Si–N bond cleavage in Si(OSiH$_{3}$)(NH$_{2}$)$_{2}$-NHSiH$_{3}$ (silicon oxynitride cluster model) by H2O in aqueous solution, associative route in pure H₂O, 3 explicit waters in addition to the reactants / ωB97M-V/SMD//B3LYP-D4 (remark: this method missed its lab check; the change with temperature is unreliable; ωB97M-V's Si-N barriers are far below those from measured etch rates) / ΔG‡(80 °C, largest rise from reactants or any earlier minimum): 93.4 kJ/mol / per-bond log10 TST rate (rate in s⁻¹) in water alone at T = 80 °C: -0.9 / ΔG‡(160 °C, largest rise from reactants or any earlier minimum): 107.8 kJ/mol / per-bond log10 TST rate (rate in s⁻¹) in water alone at T = 160 °C: 0.0
aqueous cleavage of the Si-H bond of Si-H at a corner of a ten-atom cage cut from silicon and capped with H, as on a (111) face (a cluster model of silicon) by F⁻, 3 additional explicit water molecules, 1 M etchant, associative mechanism / ωB97M-V/SMD//B3LYP-D4 (remark: this method missed its lab check; the change with temperature is unreliable) / ΔG‡(80 °C, largest rise from reactants or any earlier minimum): 148.5 kJ/mol / log10(k$_{Eyring}$/s⁻¹) per bond at 80 °C with 1 mol/L etchant: -9.1